We ran LDA on a freestanding sheet of PtSSe (two layers, turned 180°, Se over Pt) and found that its calculated direct gap E_g,dir is 0.986 eV.

We ran HSE06@PBE on a sheet of GaSe (two layers, parallel, Se over a hollow) and found that its calculated direct gap E_g,dir is 2.252 eV.

We ran HSE on a sheet of MoSeTe (two layers, turned 180°, Te over a hollow) and found that its calculated direct gap E_g,dir is 1.219 eV.

When a freestanding sheet of SnS2 (stannic sulfide) is calculated with HSEsol, the calculated direct gap E_g,dir is 2.624 eV.

We ran LDA on a freestanding sheet of GaTe (gallium monotelluride) (two layers, turned 180°, Te over a hollow) and found that its calculated direct gap E_g,dir is 1.094 eV.

When a freestanding sheet of BiSbSe3 (two layers, parallel, Se over Sb) is calculated with HSE06+D3(BJ), the calculated direct gap E_g,dir is 0.862 eV.

We ran r²SCAN on a sheet of InSe (two layers, parallel, Se over a hollow) and found that its calculated direct gap E_g,dir is 1.470 eV.

We ran HSE on a sheet of ZrS2 (two layers, parallel, S over a deeper S) and found that its calculated direct gap E_g,dir is 2.529 eV.

We ran PBE+D3(BJ) on a freestanding sheet of GaInS2 (two layers, turned 180°, S over S) and found that its calculated direct gap E_g,dir is 1.631 eV.

When a freestanding sheet of Bi2SeTe2 (two layers, parallel, Te over Bi) is calculated with LDA, the calculated direct gap E_g,dir is 0.588 eV.